compound & space group & functional & result \\
\hline
phi-In2Ag & - & r2SCAN & highest phonon frequency 170 cm-1; mean phonon frequency 80 cm-1; Debye temperature of the mean phonon frequency 154 K; widest phonon gap 0 cm-1; zero point energy 14.9 meV/atom; isochoric specific heat at 298 K 0.218 J/(g K) \\
PdBF5 & P4/n & r2SCAN & highest phonon frequency 1135 cm-1; highest longitudinal phonon frequency at gamma 1128 cm-1; mean phonon frequency 392 cm-1; Debye temperature of the mean phonon frequency 753 K; widest phonon gap 207 cm-1; zero point energy 73.0 meV/atom \\
Cu2Yb & Imma & r2SCAN & highest phonon frequency 199 cm-1; mean phonon frequency 119 cm-1; Debye temperature of the mean phonon frequency 229 K; widest phonon gap 0 cm-1; zero point energy 22.2 meV/atom; isochoric specific heat at 298 K 0.242 J/(g K) \\
α-CdSO4 & - & r2SCAN & highest phonon frequency 1231 cm-1; highest longitudinal phonon frequency at gamma 1230 cm-1; mean phonon frequency 469 cm-1; Debye temperature of the mean phonon frequency 901 K; widest phonon gap 314 cm-1; zero point energy 87.3 meV/atom \\